Computed values

Within MACE-MPA-0 (machine-learned potential), a Fe_{Rh} center in TiRh3 intermetallic (P63/mmc) (1-in-18 replacement) is found to have a substitution energy of 0.62 eV.